DFT results

## monoclinic BaAg2SnSe2S2 [C2, monoclinic]
HSE06 with spin–orbit coupling results
undoped Seebeck coefficient with scattering by density of states (600 K): -442 μV/K
undoped Seebeck coefficient with scattering by density of states (900 K): -274 μV/K